Crystal & System & Theory & Remark & Result \\
\hline
amorphous ternary oxide containing indium and gallium in a mole ratio of 1 to 2 & O atom (neighbours Ga at 1.91 Å (which has 4 O), Ga at 1.92 Å (5 O), In at 2.18 Å (6 O); 3.41 Å from the defect) at an O vacancy (charge +2; the missing O was bonded to 4 In; nearest metals In at 2.0 Å, In at 2.2 Å, In at 2.5 Å, Ga at 3.2 Å and In at 3.5 Å), 1 eV broadening applied, energy calibrant: measured ZnO peak & LAK with a full core hole on r²SCAN geometries & not checked against measurements; a learned potential made the glass; includes a lasting rearrangement of the glass & peak cross-section of the O K-edge absorption (1st of 2 peaks) 1.15 Mb; peak cross-section of the O K-edge absorption (2nd of 2 peaks) 0.35 Mb \\
amorphous In-Ga-Zn oxide (In:Ga:Zn = 2:1:1) & O atom (neighbours Ga at 1.83 Å (which has 4 O), Zn at 1.94 Å (4 O), In at 2.11 Å (5 O); 3.02 Å from the defect) at an O vacancy (charge +2; the missing O was bonded to 1 In, 2 Ga and 1 Zn; nearest metals Ga at 2.1 Å, Ga at 2.3 Å, In at 2.7 Å, Ga at 3.0 Å and Zn at 3.0 Å), 1 eV broadening, energy scale calibrated to ZnO's measured peak & LAK with a full core hole on r²SCAN geometries & not checked against measurements; a learned potential made the glass; includes a lasting rearrangement of the glass & peak cross-section of the O K-edge absorption (1st of 3 peaks) 0.91 Mb; peak cross-section of the O K-edge absorption (2nd of 3 peaks) 0.84 Mb; peak cross-section of the O K-edge absorption (3rd of 3 peaks) 0.38 Mb \\